Simulation summary

Compound, Space group, System, Theory, Result
cubic indium sesquioxide, -, "molybdenum atom occupying an indium lattice site (MoIn), charge +1, spin 1, on the In site with 6 O at a mean 2.19 Å, about C2 symmetry", PBEsol on HSE06 geometries, total indium spin population 0.18 electrons; total molybdenum spin population 1.32 electrons; total oxygen spin population 0.50 electrons
zinc-blende InP, F-43m, "Si on In's site next to a vacancy of P, charge +1, spin 1/2, about Cs symmetry", PBEsol on HSE06 geometries, total indium spin population 0.21 electrons; total phosphorus spin population 0.36 electrons; total silicon spin population 0.44 electrons